[GFN1-xTB (tight binding)] AgCuHgI4 (space group P222, no. 16), +2% (001) biaxial strain: volume = 37 Å^3/atom
[PET-MAD-S 1.6 (machine-learned potential)] Na2Nb3S6 (space group R32), +1% uniaxial strain along [0001]: volume = 20 Å^3/atom